Computed values

When ZnIn4P4Se [R3m] is calculated with WC (remark: doubtful: it includes the strain energy of another functional's geometry), the formation energy is -0.27 eV/atom.